DFT results

Calculations on the $\mathrm{V_{N}}$–$\mathrm{Ge_{Si}}$ complex in beta-N$_4$Si$_3$ (charge 0, spin 1/2, on the N site with 3 Si at a mean 1.73 Å, about Cs symmetry, nucleus: Ge with 3 N at 1.90 to 1.95 Å, part of the defect, 2.71 Å from the atom with the most spin) with PBEsol on HSE06 geometries yield a quadrupole coupling eQVzz/h of ⁷³Ge of 27.2 MHz and a net spin on the atom (in its Voronoi cell) of 0.105 electrons.
Calculations on cleavage of chlorine from surface-bound CH$_3$Cl, with CH$_3$ and Cl both staying adsorbed, on NiSi$_2$(111) terminated by silicon with RPBE//rev-vdW-DF2 (remark: not checked against measurements) yield a reaction energy (each species adsorbed separately) of -1.97 eV.
With r²SCAN+rVV10, we obtain for the reaction MoCl5 → MoCl4* + Cl* at a full inhibitor layer of trimethoxy(phenyl)silane (bound by SiPh(OMe)3 → SiC8H11O2* + CH3O*; 1.1 per nm²) on bare TiN(100) slab (1.78 nm² of surface per supercell) (remark: not checked against measurements; its electronic state is in doubt) a transition-state energy (relative to the separated reactants) of -6.08 eV, an activation barrier (from the adsorbed state) of 1.02 eV, a shift of the transition-state energy by the inhibitor (inhibited less uninhibited surface, each at its best site) of -0.45 eV and a reaction energy (from the separated reactants to the adsorbed products) of -6.64 eV.
Calculations on the zinc-blende phase of Al$_{0.67}$Sc$_{0.33}$N in which calcium substitution for 18.8% of the cations is compensated by vacancies on 6.25% of the nitrogen sublattice (zero pressure, one Al$_{23}$Sc$_{16}$Ca$_9$N$_{45}$ SQS) with r²SCAN+rVV10 (remark: not checked against measurements) yield a lattice constant a of 4.678 Å.
Calculations on an In atom (bonded to 6 O; 3.30 Å from the defect) at an O vacancy holding one H (charge -1; as H on metal; the missing O was bonded to 2 In and 1 Zn; nearest metals Zn at 1.8 Å, In at 2.1 Å, In at 2.3 Å, In at 3.3 Å and In at 3.4 Å) in amorphous mixed oxide of indium, gallium and zinc in the atomic proportions 2:1:3 with r2SCAN meta-GGA (remark: such values missed their lab check, which had only other elements; a learned potential made the glass; metals trap two of the electrons, and in HSE06 such forms are almost never as stable as charge +1; includes a lasting rearrangement of the glass) yield a quadrupole coupling C_Q of ¹¹⁵In of -228 MHz and a field-gradient asymmetry η of 0.81.
Calculations on Cl in place of one Al atom 2.1 Å below the Al/Co-terminated CoAl(110) surface with BEEF-vdW on rescaled rev-vdW-DF2 geometries (remark: the same calculation in rev-vdW-DF2 missed its lab check on pure metals) yield a substitution energy (Cl taken from gaseous HCl minus ½ H2, Al returned to solid Al) of 4.93 eV and a segregation energy (from the like site 4.1 Å deep, negative if this site is favored) of -0.80 eV.
With r²SCAN-D4//ωB97X-D3(BJ), we obtain for the gas-phase reaction SiCl(CH3)3 + SiF(OSiH3)3 → SiF(CH3)3 + SiCl(OSiH3)3 (second reactant: a molecular model of a fluoride; surface modeled: silica) (remark: not checked against measurements) an activation enthalpy at 298 K (from separated reactants, singlet path) of 151.4 kJ/mol.
Calculations on the $\mathrm{Cu_{i}}$–$\mathrm{Ge_{Si}}$ complex in diamond cubic Si in Fd$\bar{3}$m (net charge +1 e) with r2SCAN meta-GGA (remark: such values missed their lab check; one k-point can split like atoms by about 0.3 eV; the frozen core may make Si's shifts 10 to 20% too large) yield an initial-state Si 2p binding-energy shift from the perfect crystal (mean over 2 atoms 2.0 Å from the defect's centre) of 0.58 eV, an initial-state Si 2p binding-energy shift from the perfect crystal (mean over 4 atoms 3.1 Å from the defect's centre) of 0.47 eV, an initial-state Si 2p binding-energy shift from the perfect crystal (mean over 2 atoms 3.4 Å from the defect's centre, the lower in value of 2 sorts there) of 0.33 eV, an initial-state Si 2p binding-energy shift from the perfect crystal (mean over 2 atoms 3.4 Å from the defect's centre, the higher in value of 2 sorts there) of 0.55 eV, an initial-state Si 2p binding-energy shift from the perfect crystal (one atom 4.1 Å from the defect's centre) of 0.49 eV and an initial-state Si 2p binding-energy shift from the perfect crystal (mean over 3 atoms 4.9 Å from the defect's centre) of 0.21 eV.
Calculations on a C atom (in a molecule with no bond to the surface; bonded to 2 H, O and C) of intact adsorbed SiMe3(OEt) on amorphous SiO$_2$ surface at a coverage of 4.1 OH per nm² (surface coverage 0.69 nm⁻²) with HSE06 ΔSCF on r²SCAN+rVV10 geometries (remark: not checked against measurements; one small patch, and a learned potential made the glass; the surface is metastable, as it has a lower form) yield a core-level C 1s binding-energy shift (relative to C bonded to 2 H, O and C in gaseous SiMe3(OEt)) of -0.05 eV.
With transition-state theory on optB88-vdW//r²SCAN+rVV10, we obtain for the reaction Ru(tmm)(CO)3 → Ru(tmm)(CO)2* + CO (Ru(tmm)(CO)3 = tricarbonyl(trimethylenemethane)ruthenium) on a-HfO$_2$ with a surface OH coverage of 6.7 per nm² (lateral cell area 1.19 nm², under 10 Pa of gas) (remark: not checked against measurements; one patch of a glass that a learned potential made; with estimated vibrations) a Arrhenius activation energy of desorption of the gaseous product (250 °C) of 0.36 eV and a log10 of the rate constant of desorption of the gaseous product in s⁻¹ (250 °C) of 10.5.
With ωB97M(2)//PBE0-D3(BJ), we obtain for the gas-phase reaction TiHF3 → TiF2 + HF (remark: not checked against measurements) a reaction enthalpy at 298 K of 288.9 kJ/mol.
With optB88-vdW on rev-vdW-DF2 geometries, we obtain for an ordered monolayer of the thiol C4H10S (R-SH → RS* + ½ H2, R = butyl) on bare Co(0001) substrate (coverage 5.44 molecules nm⁻², 2 per surface cell) (remark: not checked against measurements; noisy by about 0.05 eV) a work function of the uncoated surface of 5.22 eV.